Simulation summary

* a free-standing (110) film of 6 cation layers cut from tetragonal (P42/nmc) ZrO2, indexed on a 3.6 × 3.6 × 5.2 Å cell, 1×2 cell, bare, held to its symmetry: r2SCAN on r2SCAN+rVV10 geometries (remark: not checked against measurements) E_rel of the parent crystal (reference: bulk monoclinic P21/c) 79.8 meV per cation
* unsupported 6-cation-layer (001) slab cleaved from ferroelectric o-HfO2 (Pca21), 1 by 2 cell, polar axis c, positive face gains 3 F⁻ and negative face has as many O swapped out for F per 52 Å² cell: LDA on r2SCAN+rVV10 geometries (remark: not checked against measurements) E_rel of the parent crystal (reference: bulk monoclinic P21/c) 48.6 meV per cation
* free-standing (110) slab of tetragonal (P42/nmc) Hf0.5Zr0.5O2 with 6 cation layers, indexed with a = 3.6 Å, b = 3.6 Å, c = 5.2 Å, Hf and Zr on alternating planes, each surface with 2 added O in peroxide form per 26 Å²: r2SCAN+rVV10 (remark: not checked against measurements) E_rel of the parent crystal (reference: bulk monoclinic P21/c) 94.9 meV per cation